Pt$_{8}$AgAu [#10] by HISS → calculated bandgap energy 0.0 eV